Q: What does r2SCAN give for Sc2AlGaN4 (space group Pm, monoclinic) (m/n superlattice, m = 1, n = 1)?
A: The cell volume per atom is 12.5 Å³/atom.